DFT results

| Crystal | Space group | Case | Theory | Result |
|---|---|---|---|---|
| CuMg24Ni7O32 | P4/mmm | - | r2SCAN+U | bulk modulus K 175 GPa |
| MoSi2-type Zr2Pd | I4/mmm, tetragonal | - | DFT-r2SCAN | rigidity modulus 50 GPa; Young's modulus 133 GPa |
| Sc3Te2S | Immm | - | DFT-r2SCAN | magnetic moment 0.00 Bohr magnetons per atom |
| tetragonal dichromium boride | I4/mcm, tetragonal | - | the RPA on the bulk modulus (on r2SCAN's orbitals) | B0 (RPA) 279 GPa |
| hexagonal SrZnOSe | P63mc, hexagonal | - | r2SCAN+rVV10 | bulk modulus K 66 GPa |
| hexagonal Pt2Sn3(10-10) surface | P63/mmc, hexagonal | - | r2SCAN+rVV10 | surface energy γ 1.03 J/m^2 |
| tetragonal MgNiO2 | P4/mmm, tetragonal | - | DFT-HSE06 | heat of formation -2.16 eV/atom |
| orthorhombic La2Te2S | Pnma, orthorhombic | - | r2SCAN+rVV10 | rigidity modulus 23 GPa; Young's modulus 60 GPa |
| tetragonal La4Bi3Te(100) surface | I4/mmm, tetragonal | - | r2SCAN+rVV10 | work function Φ 3.30 eV |
| cubic Hf3ZrN3 | I-43m, cubic | - | DFT-r2SCAN | bulk modulus K 222 GPa |
| SrNi2P2 | I4/mmm | - | r2SCAN+rVV10 | heat of formation -0.88 eV/atom |
| monoclinic Pb2Ti3O8 | C2/m, monoclinic | Li interstitial (Li(i)) | the study of a defect in HSE06 (with r2SCAN+rVV10's lattice and size correction) | depth of the defect donor level from the conduction band edge (HSE06 hybrid functional) 0.40 eV; HSE06 depth of the defect's deepest level from the nearer band edge 0.40 eV |
| tetragonal Rb2In7Bi | P-4m2, tetragonal | - | HSE06 with spin-orbit coupling | calculated band gap 0.00 eV |
| monoclinic Pd5Se4(10-3) surface | P21/c, monoclinic | - | RPBE | work function Φ 5.09 eV |
| orthorhombic Rb2RuONBr5 | Pnma, orthorhombic | neutral Ru vacancy (V(Ru)), Ru-rich | r2SCAN+rVV10 | energy of formation 4.48 eV |
| tetragonal Cu7In8GeS16 | I-4, tetragonal | - | r2SCANh | magnetic moment 0.00 Bohr magnetons per atom |
| tetragonal Mo5Si3 | I4/mcm | - | DFT-r2SCAN | mean energy for a set of vacant lattice sites 1.36 eV |
| tetragonal Hf2Be2Tl(301) surface | P4/mbm, tetragonal | - | DFT-r2SCAN | work function Φ 3.93 eV |
| tetragonal Ti2SnO6 | P42/mnm, tetragonal | - | DFT-r2SCAN | STH binding energy 0.19 eV; position of the hole polaron level relative to the valence band edge 1.19 eV; depth of the self-trapped hole level on O 1.19 eV |
| hexagonal MgNb2B6 | P6/mmm, hexagonal | - | DFT-r2SCAN | heat of formation -0.60 eV/atom |
| CaPd2Au3 | P6/mmm | (0001) surface | RPA, on RPBE's structures | adsorption energy of CO in the random phase approximation -1.35 eV |
| orthorhombic SrPd5Sn3(021) surface | Cmcm, orthorhombic | - | RPBE | surface energy γ 0.70 J/m^2 |
| trigonal YSc2N3 | P-3m1, trigonal | - | DFT-HSE06 | calculated minimum vertical gap between the valence and conduction bands 1.76 eV |
| tetragonal Si2BP(102) surface | I-42d, tetragonal | slab: large | the study of adsorption in HSE06+D4 (starting from r2SCAN's structures) | oxygen adsorption energy E_ads at the HSE06-D4 level -1.17 eV |
| orthorhombic ScCoAl | Amm2, orthorhombic | - | DFT-r2SCAN | volume per atom 15.6 Å³/atom |
| monoclinic ordered Mg0.5Hg0.25Cd0.25S | Pc, monoclinic | - | DFT-HSE06 | calculated band gap 2.82 eV |
| hexagonal La5Ru19P12 | P-62m, hexagonal | - | DFT-r2SCAN | bulk modulus K 207 GPa |
| orthorhombic magnesium metaborate | Pbcn, orthorhombic | - | DFT-r2SCAN | heat of formation -2.69 eV/atom |
| orthorhombic Y4PtS2 | Cmcm, orthorhombic | neutral Y vacancy (V(Y)), Y-rich | r2SCAN+rVV10 | energy of formation 2.38 eV |
| hexagonal TbAuCd | P-62m, hexagonal | - | DFT-r2SCAN | heat of formation -0.75 eV/atom |
| Rb2LiYF6 | Fm-3m | - | DFT-HSE06 | calculated minimum vertical gap between the valence and conduction bands 9.35 eV; calculated electronic band gap Eg with SOC included 9.34 eV |
| tetragonal zirconium silicon sulfide(001) surface | P4/nmm, tetragonal | - | DFT-PBEsol | work function Φ 4.69 eV |